Calculated properties

harmonic transition-state theory on RPBE//rev-vdW-DF2 run on reaction Hf(MeCp)N* + H* → HfN* + MeCpH* on Hf/N-terminated HfN(100), MeCpH: 1-methylcyclopentadiene (remark: close to its periodic image, so may depend on the cell's size; the path's real top is probably higher; only an estimate, as no saddle converged) finished: log10 of the forward rate constant in site⁻¹ s⁻¹ at 200 °C and unit coverages = -10.1, log10 of the forward rate constant in site⁻¹ s⁻¹ at 300 °C and unit coverages = -6.2, log10 of the forward rate constant in site⁻¹ s⁻¹ at 400 °C and unit coverages = -3.4, log₁₀(k_−1/s⁻¹), reverse step, per site with θ = 1 for each reacting adsorbate, T = 300 °C = 8.3
rev-vdW-DF2 run on bond-breaking step Mo(CO)2* → Mo(CO)* + CO* on the Mo/Si-terminated (110) slab of tetragonal MoSi2 (remark: this method puts whole depositions too far uphill) finished: ΔEr (each adsorbed species calculated separately) = 0.47 eV
DFT-r2SCAN run on amorphous oxide with a metal composition of In:Ga:Zn = 1:4:1, Ga atom (bonded to 4 O; 3.04 Å from the defect) at interstitial H (charge -1; as a hydroxyl; nearest metals Ga at 2.4 Å, Ga at 2.5 Å, Ga at 2.6 Å, Ga at 3.0 Å and In at 3.1 Å) (remark: such values missed their lab check; a learned potential made the glass; metals trap two of the electrons, and in HSE06 such forms are almost never as stable as charge +1) finished: quadrupole interaction constant C_Q of the ⁷¹Ga nucleus = -31.6 MHz, EFG tensor asymmetry = 0.41
r2SCAN+rVV10 on rescaled r2SCAN geometries run on Ta (P4_2/mnm), C trapped at a vacancy, the lowest of the inequivalent Ta sites, C next to 7 Ta, host Ta displaced off the lattice sites (remark: not checked against measurements; includes the vacancy's move to another kind of site) finished: interstitial C–vacancy binding energy without zero-point correction (positive = attractive) = 0.36 eV, Eb(C–vacancy) for interstitial C (positive = bound, incl. r²SCAN ZPE) = 0.37 eV
harmonic transition-state theory on rev-vdW-DF2 run on reaction TiCpCl3* → TiCpCl2* + Cl* on Al-terminated γ-TiAl(110) precovered with 3.7 CH3CH(CH2)CH3 per nm², 1.37 nm² cell (remark: this method missed its lab check on clean surfaces' barriers; the barrier may be too high, as the path starts above the reactants' lowest state; the surface itself rearranges; the layer rearranges into a higher form than its reference, and a lower one may exist; may include a further rebuilding of the surface; may be too fast, as any rise to the separated fragments isn't counted) finished: log10 of the reactive sticking coefficient at 300 °C, neglecting site blocking by the layer = -6.8
r2SCAN with a full core hole run on amorphous In-Ga-Zn oxide (In:Ga:Zn = 3:1:1), O atom (neighbours In at 2.01 Å (which has 4 O), In at 2.14 Å (5 O), In at 2.24 Å (6 O); 2.52 Å from the defect) at an O vacancy (charge 0; the missing O was bonded to 2 In and 1 Ga; nearest metals In at 1.6 Å, Ga at 1.7 Å, In at 2.2 Å, In at 3.1 Å and Zn at 3.5 Å), 1 eV broadening, energy scale calibrated to ZnO's measured peak (remark: not checked against measurements; a learned potential made the glass) finished: cross section at the 1st of 4 maxima in the O K-edge NEXAFS spectrum = 1.08 Mb, absolute height of the 2nd of 4 peaks in the oxygen K-edge absorption spectrum = 0.56 Mb, O K-edge XAS peak height (absolute cross section, 3rd of 4 peaks) = 0.47 Mb, O K-edge XAS peak cross-section (peak 4 of 4) = 0.52 Mb
DD-r2SCAN run on 4H-SiC, defect pair of a carbon-on-silicon antisite and a carbon self-interstitial, in its lowest form at each charge (remark: not checked against measurements) finished: relaxation volume for q = +2, EF at the VBM = 0.4 Å³, relaxation volume for q = +2, EF at the CBM = 1.4 Å³, ∂E^f/∂ε_biax, (001) plane, tensile ε > 0, q = +2, EF = VBM = -79 meV/%, dE_f/dε for uniaxial stress ∥ [100] (ε > 0 in tension, q = +2, EF = E_VBM, min. over orientations) = -108 meV/%, maximum strain derivative of the defect formation energy over orientations, uniaxial tension along [100], charge state +2, Fermi level at the VBM = 122 meV/%
DFT-PBEsol run on a-SiO2 terminated by OH at an areal density of 4.1 nm⁻², band of the twist of CH2 bonded to C and N (mixed with the rock of CH3 bonded to C; the lower in wavenumber of 2 such; one mode per cell) at the reacting site before the step (O)2Hf(NEtMe)2* + H2O → (O)2Hf(NEtMe)(OH)* + HNEtMe (earlier: Hf(NEtMe)4 binds at O-H and loses NEtMe as HNEtMe, then the grafted group loses NEtMe as HNEtMe to another O-H), 1.5 nm² cell (remark: not checked against measurements; one small patch, and a learned potential made the glass; rough, from few k-points) finished: IIR per cell (in-plane, x + y) = 1.9 km/mol